MgHg4SeTe4 [Imm2] by DFT (r2SCAN) → heat of formation -0.4 eV/atom
MoP2 [Cmc21], +1.6% biaxial strain in the (001) plane, other dimensions held by DFT (r2SCAN) → mean density of states in a window of roughly ±0.2 eV centred on E_F 0.172 states/eV per atom, total energy per atom referenced to zero strain 10.28 meV atom⁻¹, mean in-plane stress (negative in compression) 6.686 GPa